Computed values

Co₂CCl₂ in P3̄m1, #164 was studied in HSEsol, where its calculated electronic band gap equals 0.00 eV.